When potassium ytterbium tungstate (KYbW2O8) (C2/c) is calculated with AM05, the spin magnetic moment μS on the ytterbium atom is 0.81 μB.